Computed values

rev-vdW-DF2 with HSE06 band edges run on luzonite Ga3AlAs4 (P-43m), Re on Al's site, an ordered alloy, with the pure elements as reservoirs (remark: not checked against measurements) finished: formation energy (E_F = E_g/2) = 3.52 eV, thermodynamically stable charge state at E_F = E_VBM + E_g/2 = 0.00 e
rev-vdW-DF2 with HSE06 band edges run on BiSbTe3 (P2/m), substitutional P on the Te site, ordered alloy, 2n, first shell of 1 Sb plus 2 Bi averaging 3.04 Å, elemental-reservoir limit with zero chemical potential offsets (remark: an unsure finite-size correction; not checked against measurements) finished: formation energy (E_F = E_g/2) = 0.80 eV, thermodynamically stable charge state at E_F = E_VBM + E_g/2 = -1 e